First-principles data

[r2SCAN meta-GGA] trirutile lithium hexafluorotitanate, neutral fluorine vacancy (site 1 of 2), 36-atom host supercell, chemical potentials taken from the elemental phases (remark: doubtful: it includes the strain energy of another functional's geometry): energy of formation = 5.21 eV
[DFT (PBEsol)] hcp Pd (space group P63/mmc), (0001) surface, 6.8 Å film: electronic density of states near the Fermi level (within about 0.2 eV) = 2.288 states/eV per atom
[RPBE] AlB2-type zirconium diboride(112̄0) (space group P6/mmm), film 6.3 angstroms in thickness (remark: doubtful: the k-mesh, or the interpolation on it, may be too coarse): electronic density of states near the Fermi level (within about 0.2 eV) = 0.367 states/eV per atom
[HSE06@PBE] monoclinic Be₆TeSe₅ (space group Cm): calculated electronic band gap = 3.05 eV